First-principles data

Formula	Symmetry	System	Theory	Remark	Result
amorphous SiO2 with 4.1 OH per nm²	-	C atom (in a molecule with no bond to the surface; bonded to 2 H, N and C; one of 2 alike) of intact adsorbed trimethyl(pyrrolidino)silane, coverage 0.69 per nm²	r2SCAN on r2SCAN+rVV10 geometries	one small patch, and a learned potential made the glass; the surface is metastable, as it has a lower form; at best metastable, as a reacted form is lower	Q_Bader of C (ground state) 0.29 e; Bader charge on C in the core-hole state, including the charge of the hole -0.75 e; adsorbate Bader electron gain in the core-hole state (overstates charge transfer) 0.06
Ru(0001), with a quarter layer of O in hcp hollows (2×2)	-	C atom (bonded to 3 H and S) of intact adsorbed MeSO3H, coverage 0.99 per nm²	r2SCAN on r2SCAN+rVV10 geometries	at best metastable, as a reacted form is lower	Q_Bader of C (ground state) -0.19 e; Bader charge on C in the core-hole state, including the charge of the hole -1.20 e; adsorbate Bader electron gain in the core-hole state (overstates charge transfer) 0.28
Mo	Im-3m	C_i defect, supercell size: 108 sites	r²SCAN	-	C Bader charge -1.49 e; minimum C-Mo distance 1.95 angstrom; CN(C) 6; defect relaxation volume 8.7 Å3; algebraically smallest principal value of the double-force tensor 8.5 eV; intermediate principal component of the force-dipole tensor 8.5 eV
hydroxyl-covered (0001) face of alpha-Al2O3 bearing 15.3 bridged OH groups per square nanometre	-	C atom (in C9H24HfN3; bonded to 3 H and C; one of 3 alike) of the adsorbed product of the step O-H* + Hf(NEtMe)4 → O-Hf(NEtMe)3* + HNEtMe, areal coverage of 0.73 per square nanometer	r2SCAN on r2SCAN+rVV10 geometries	the product may have lower forms	Q_Bader of C (ground state) -0.01 e; Bader charge on C in the core-hole state, including the charge of the hole -1.08 e; adsorbate Bader electron gain in the core-hole state (overstates charge transfer) 0.09; max–min spread in initial-state C 1s chemical shifts among like atoms 0.14 eV